First-principles data

| crystal | space group | system | method | remark | computed energy gap [eV] |
|---|---|---|---|---|---|
| Ti2V4W3 | P-3m1 | (10-11)-oriented surface, 10.2 Å film | HSEsol | - | 0.00 |
| PoSe3 | Im-3m | (001)-oriented surface, 8.8 Å film | HSE12s | - | 0.00 |
| AlPd5Zn4 | P4/mmm | (110)-oriented surface, 8.6 Å film | HISS | - | 0.00 |
| Al2O5Zr | Cmcm | - | mBJ | - | 5.91 |
| Cu5Pt | P4/mmm | - | optPBE-vdW | - | 0.00 |
| PtS6SnTi | R3 | 2D slab, 1 layer | HSEsol | - | 1.72 |
| GaIrZr4 | I422 | (100)-oriented surface, 16.5 Å film | HSE06 | - | 0.00 |
| GeSSnTe | Pm | - | HSE06 | - | 0.84 |
| FeCo5Ga6 | Immm | (001) surface, 18.1 Å film | PBEsol | - | 0.00 |
| F6LiNaTi | P312 | - | HSEsol | - | 6.95 |
| AuBi | Fm-3m | (110)-oriented surface, 14.4 Å film | HSE06 | - | 0.00 |
| Fe2Pd6V | Fmmm | (010)-oriented surface, 11.2 Å film | r2SCAN | doubtful | 0.00 |
| AgAuZr4 | P4/mmm | (101)-oriented surface, 12.5 Å film | HSE06 | - | 0.00 |
| TaTi2 | P6/mmm | (10-11)-oriented surface, 9.1 Å film | HSEsol | - | 0.00 |
| Cd2Cs2OSe2 | C2/m | (010)-oriented surface, 4.3 Å film | HSE06 | - | 2.34 |
| AlAsGa3P2Sb | P1 | - | PBEsol+D3(BJ) | - | 0.29 |